r²SCAN with spin–orbit coupling gives HfTi2Ni4Sb4 [I-42m] (remark: The undoped crystal's own electrons and holes change the coefficient by 10 μV/K or more up to 10¹⁸ per cm³ at 600 K and up to 10¹⁹ at 900 K, and the second set's often at heavier doping and lower temperature too. Those values, of which some even have their sign reversed, hang on the gap, and on giving electrons and holes the same relaxation time. HSE06 gives these bands a gap of 0.88 eV) an undoped Seebeck coefficient at 600 K in the density-of-states scattering model of -477 uV/K and an undoped Seebeck coefficient at 900 K in the density-of-states scattering model of -358 uV/K.
r²SCAN+rVV10 predicts that AlPS4 [I222] has a vibrational free energy at 50 K of 53 meV atom⁻¹, a vibrational free energy at 100 K of 50 meV atom⁻¹, a vibrational free energy at 200 K of 35 meV atom⁻¹, a vibrational free energy at 298 K of 12 meV atom⁻¹, a vibrational free energy at 600 K of -97 meV atom⁻¹ and a vibrational free energy at 1000 K of -299 meV atom⁻¹.
r²SCAN+rVV10 predicts that BaLaAgS3 [Pnma] (at 300 K) has a median heat-carrier MFP of 15 nm, a median heat-carrier speed of 1.7 km/s and a median heat-carrier lifetime of 10 ps.
r²SCAN gives PrNiGe3 [Cmmm] a ħω_p,a of 4.6 eV, a b-axis plasma energy of 2.4 eV and a ħω_p,c of 4.3 eV.
r²SCAN gives Ca3Sn2O7 [Cmc2_1] an averaged Ca self-IFC of 136 N/m, an averaged Sn self-IFC of 428 N/m and an averaged O self-IFC of 183 N/m.
r²SCAN predicts that BaZn(BO3)F [P-6] has an averaged Ba self-IFC of 93 N/m, an averaged Zn self-IFC of 189 N/m, an averaged B self-IFC of 627 N/m, an averaged O self-IFC of 320 N/m and an averaged F self-IFC of 62 N/m.
HSE06 with spin–orbit coupling predicts that electrons in CuAuGa2S4 [I-4] has a S (600 K, doping 1e+18 cm⁻³) of -357 uV/K, a S (600 K, doping 1e+19 cm⁻³) of -173 uV/K and a S (600 K, doping 1e+20 cm⁻³) of -55 uV/K.
r²SCAN gives tetragonal MnCuAs a vibrational free energy at 50 K of 26 meV atom⁻¹, a vibrational free energy at 100 K of 21 meV atom⁻¹, a vibrational free energy at 200 K of -1 meV atom⁻¹, a vibrational free energy at 298 K of -34 meV atom⁻¹, a vibrational free energy at 600 K of -179 meV atom⁻¹ and a vibrational free energy at 1000 K of -431 meV atom⁻¹.
r²SCAN predicts that Zn2SnSiAs4 [I-4] has a cv at 298 K of 0.319 J g⁻¹ K⁻¹.
r²SCAN+rVV10 and PBEsol+U gives MnSbSe2Br [Pnma] a static relative permittivity of 27.2.
r²SCAN gives Ba3Bi(BO3)3 [R-3] (at 300 K) an a-axis lattice thermal conductivity of 0.87 W m-1 K-1, a LTC along the b-axis of 0.87 W m-1 K-1 and a lattice thermal conductivity κl in the c direction of 1.2 W m-1 K-1.
r²SCAN predicts that Ca2RhSnO6 [P21/c] (at 600 K) has a third-order anharmonic force in classically sampled thermal configurations as a percent of the harmonic force of 24, a percentage of the inverse lifetime of heat-carrying phonons due to four-phonon collisions of 12 and a percentage contribution of tunneling to thermal conductivity of 19.